Computed values

## (CH₃)₃CN adsorbed on Si-terminated tetragonal MoSi₂(112), lateral cell area: 1.24 nm²
optB88-vdW//rev-vdW-DF2 results
remark: not checked against measurements; the surface itself rearranges; a forced packing, past saturation
mean formation energy per adsorbate (4.8 per nm², against CH4(g), NH3(g) and H2(g)): 2.98 eV

## (001) facet of θ-CuAl₂, Al-terminated, with adsorbed NH₂, lateral cell area: 1.46 nm²
RPBE//rev-vdW-DF2 results
remark: not checked against measurements
mean formation energy per adsorbate (0.7 per nm², against NH3(g) and H2(g)): -0.85 eV
mean formation energy per adsorbate (2.7 per nm², against NH3(g) and H2(g)): -0.75 eV
mean formation energy per adsorbate (5.5 per nm², against NH3(g) and H2(g)): -0.62 eV

## adlayer of MoCp on Si-terminated Mo3Si(110), lateral cell area: 1.35 nm²
RPBE//rev-vdW-DF2 results
remark: not checked against measurements; at best metastable in rev-vdW-DF2; lies above a mixture of thinner and denser layers in rev-vdW-DF2
mean formation energy per adsorbate (3.7 per nm², against Mo(s), CH4(g) and H2(g)): 6.61 eV

## OH/C54-TiSi₂(131) adlayer (Si/Ti-terminated substrate, axes a < b < c), lateral cell area: 1.11 nm²
optB88-vdW//rev-vdW-DF2 results
remark: not checked against measurements
mean formation energy per adsorbate (0.9 per nm², against H2O(g) and H2(g)): -1.61 eV
mean formation energy per adsorbate (2.7 per nm², against H2O(g) and H2(g)): -1.60 eV
mean formation energy per adsorbate (5.4 per nm², against H2O(g) and H2(g)): -1.34 eV
mean formation energy per adsorbate (8.1 per nm², against H2O(g) and H2(g)): -1.24 eV
mean formation energy per adsorbate (10.9 per nm², against H2O(g) and H2(g)): -1.12 eV

## NiSi(111) slab with Ni/Si termination and an adsorbed layer of Ni atoms, lateral cell area: 1.16 nm²
RPBE//rev-vdW-DF2 results
remark: not checked against measurements; the surface itself rearranges; lies above a mixture of thinner and denser layers in rev-vdW-DF2; may be far too high, as forms that rebuild the surface were set aside
mean formation energy per adsorbate (13.0 per nm², against Ni(s)): -0.10 eV

## adlayer of acac on the Co/Si-terminated CoSi₂(110) surface, 1.62 nm² cell, acac: acetylacetonate
r2SCAN+rVV10//rev-vdW-DF2 results
remark: not checked against measurements
mean formation energy per adsorbate (0.6 per nm², against CH4(g), H2O(g) and H2(g)): 4.06 eV
mean formation energy per adsorbate (1.2 per nm², against CH4(g), H2O(g) and H2(g)): 4.00 eV
mean formation energy per adsorbate (1.9 per nm², against CH4(g), H2O(g) and H2(g)): 4.06 eV
mean formation energy per adsorbate (2.5 per nm², against CH4(g), H2O(g) and H2(g)): 4.20 eV
mean formation energy per adsorbate (3.1 per nm², against CH4(g), H2O(g) and H2(g)): 4.60 eV
mean formation energy per adsorbate (3.7 per nm², against CH4(g), H2O(g) and H2(g)): 4.88 eV

## atomic bromine adsorbed as a layer on Si-terminated TaSi₂(10-12), lateral cell area: 1.53 nm²
r2SCAN+rVV10//rev-vdW-DF2 results
remark: not checked against measurements; the surface itself rearranges; at best metastable in rev-vdW-DF2; may be far too high, as forms that rebuild the surface were set aside
mean formation energy per adsorbate (11.8 per nm², against Br2(g)): -1.16 eV

## NH₂ adsorbate layer on the N termination of ε-TaN(10-11), lateral cell area: 1.12 nm²
optB88-vdW//rev-vdW-DF2 results
remark: not checked against measurements; lies above a mixture of thinner and denser layers in rev-vdW-DF2
mean formation energy per adsorbate (5.4 per nm², against NH3(g) and H2(g)): -1.64 eV

## an adlayer of MeCp on Ir(111), 1.03 nm² cell
RPBE//rev-vdW-DF2 results
remark: not checked against measurements
mean formation energy per adsorbate (1.0 per nm², against CH4(g) and H2(g)): 6.41 eV
mean formation energy per adsorbate (1.9 per nm², against CH4(g) and H2(g)): 6.65 eV
mean formation energy per adsorbate (2.9 per nm², against CH4(g) and H2(g)): 7.17 eV

## Al(CH₃)* on Ru(10-11), lateral cell area: 0.93 nm²
rev-vdW-DF2 results
remark: not checked against measurements
mean formation energy per adsorbate (9.7 per nm², against Al(s), CH4(g) and H2(g)): -1.18 eV
mean formation energy per adsorbate (10.8 per nm², against Al(s), CH4(g) and H2(g)): -0.97 eV

## an adlayer of CHC on Si-terminated MnP-type RhSi(011) (axes b < a < c), 1.58 nm² cell
r2SCAN+rVV10//rev-vdW-DF2 results
remark: not checked against measurements; the surface itself rearranges
mean formation energy per adsorbate (6.3 per nm², against CH4(g) and H2(g)): 4.08 eV
mean formation energy per adsorbate (10.7 per nm², against CH4(g) and H2(g)): 4.37 eV

## NH* on W(110), lateral cell area: 1.14 nm²
rev-vdW-DF2 results
mean formation energy per adsorbate (0.9 per nm², against NH3(g) and H2(g)): -1.60 eV
mean formation energy per adsorbate (3.5 per nm², against NH3(g) and H2(g)): -1.62 eV
mean formation energy per adsorbate (5.3 per nm², against NH3(g) and H2(g)): -1.60 eV
mean formation energy per adsorbate (7.0 per nm², against NH3(g) and H2(g)): -1.54 eV
mean formation energy per adsorbate (8.8 per nm², against NH3(g) and H2(g)): -1.49 eV
mean formation energy per adsorbate (10.5 per nm², against NH3(g) and H2(g)): -1.44 eV

## Mo/N-terminated β-Mo₂N(001) covered with atomic fluorine, lateral cell area: 1.08 nm²
rev-vdW-DF2 results
remark: not checked against measurements; the surface itself rearranges
mean formation energy per adsorbate (16.7 per nm², against F2(g)): -3.30 eV

## an adlayer of SiH on Si-terminated tetragonal WSi2(112), 1.24 nm² cell
rev-vdW-DF2 results
remark: not checked against measurements; the surface itself rearranges
mean formation energy per adsorbate (2.4 per nm², against SiH4(g) and H2(g)): -0.36 eV
mean formation energy per adsorbate (4.8 per nm², against SiH4(g) and H2(g)): -0.35 eV
mean formation energy per adsorbate (10.5 per nm², against SiH4(g) and H2(g)): -0.28 eV
mean formation energy per adsorbate (12.1 per nm², against SiH4(g) and H2(g)): -0.22 eV

## SiCl* on Rh(211), lateral cell area: 1.07 nm²
r2SCAN+rVV10//rev-vdW-DF2 results
remark: the surface itself rearranges; at best metastable in rev-vdW-DF2; the slab's lower magnetic state isn't used
mean formation energy per adsorbate (10.3 per nm², against SiH4(g), HCl(g) and H2(g)): -2.83 eV

## an adlayer of CHC on Al/Sc-terminated Al3Sc(111), 1.16 nm² cell
r2SCAN+rVV10//rev-vdW-DF2 results
remark: not checked against measurements; the surface itself rearranges
mean formation energy per adsorbate (6.9 per nm², against CH4(g) and H2(g)): 3.34 eV

## Al-terminated RuAl(100) with an adlayer of C₂H₅, lateral cell area: 1.07 nm²
rev-vdW-DF2 results
remark: not checked against measurements
mean formation energy per adsorbate (8.4 per nm², against CH4(g) and H2(g)): 1.33 eV
mean formation energy per adsorbate (9.3 per nm², against CH4(g) and H2(g)): 1.57 eV

## NH overlayer on ZrSi₂(021) (Si termination, c < a < b), lateral cell area: 0.92 nm²
r2SCAN+rVV10//rev-vdW-DF2 results
remark: not checked against measurements; the surface itself rearranges; may be far too high, as forms that rebuild the surface were set aside
mean formation energy per adsorbate (15.3 per nm², against NH3(g) and H2(g)): -0.40 eV
mean formation energy per adsorbate (16.4 per nm², against NH3(g) and H2(g)): -0.34 eV

## an adlayer of atomic I on Si-terminated HfSi(210) (axes b < c < a), 1.07 nm² cell
optB88-vdW//rev-vdW-DF2 results
remark: not checked against measurements
mean formation energy per adsorbate (0.9 per nm², against I2(g)): -1.88 eV
mean formation energy per adsorbate (1.9 per nm², against I2(g)): -1.88 eV
mean formation energy per adsorbate (2.8 per nm², against I2(g)): -1.83 eV
mean formation energy per adsorbate (3.7 per nm², against I2(g)): -1.84 eV
mean formation energy per adsorbate (4.7 per nm², against I2(g)): -1.78 eV
mean formation energy per adsorbate (5.6 per nm², against I2(g)): -1.74 eV

## an adlayer of Al(CH3) on Al/Rh-terminated RhAl(110), 1.01 nm² cell
r2SCAN+rVV10//rev-vdW-DF2 results
remark: not checked against measurements
mean formation energy per adsorbate (1.0 per nm², against Al(s), CH4(g) and H2(g)): -1.01 eV
mean formation energy per adsorbate (2.0 per nm², against Al(s), CH4(g) and H2(g)): -1.03 eV
mean formation energy per adsorbate (4.0 per nm², against Al(s), CH4(g) and H2(g)): -1.06 eV
mean formation energy per adsorbate (5.9 per nm², against Al(s), CH4(g) and H2(g)): -1.00 eV
mean formation energy per adsorbate (6.9 per nm², against Al(s), CH4(g) and H2(g)): -0.88 eV
mean formation energy per adsorbate (7.9 per nm², against Al(s), CH4(g) and H2(g)): -0.77 eV

## Al-terminated Al₃Ta(110) with an adlayer of (CH₃)₃CN, lateral cell area: 1.86 nm²
rev-vdW-DF2 results
remark: not checked against measurements; the surface itself rearranges; at best metastable in rev-vdW-DF2; lies above a mixture of thinner and denser layers in rev-vdW-DF2; may be far too high, as forms that rebuild the surface were set aside
mean formation energy per adsorbate (4.8 per nm², against CH4(g), NH3(g) and H2(g)): 3.31 eV

## an adlayer of CH3C on Al-terminated Al3Ti(110), 1.4 nm² cell
rev-vdW-DF2 results
remark: not checked against measurements
mean formation energy per adsorbate (0.7 per nm², against CH4(g) and H2(g)): 1.90 eV
mean formation energy per adsorbate (2.9 per nm², against CH4(g) and H2(g)): 1.94 eV
mean formation energy per adsorbate (4.3 per nm², against CH4(g) and H2(g)): 2.00 eV
mean formation energy per adsorbate (5.0 per nm², against CH4(g) and H2(g)): 2.06 eV

## atomic nitrogen overlayer on the molybdenum (111) surface, lateral cell area: 1.2 nm²
optB88-vdW//rev-vdW-DF2 results
remark: the surface itself rearranges; at best metastable in rev-vdW-DF2
mean formation energy per adsorbate (18.3 per nm², against N2(g)): -0.89 eV

## an adlayer of CH3C on Si-terminated Mo5Si3(110), 1.01 nm² cell
RPBE//rev-vdW-DF2 results
remark: not checked against measurements; at best metastable in rev-vdW-DF2
mean formation energy per adsorbate (9.0 per nm², against CH4(g) and H2(g)): 2.69 eV

## NH* on Pt(111), lateral cell area: 1.29 nm²
rev-vdW-DF2 results
remark: the surface itself rearranges; may be far too high, as forms that rebuild the surface were set aside
mean formation energy per adsorbate (13.2 per nm², against NH3(g) and H2(g)): 1.56 eV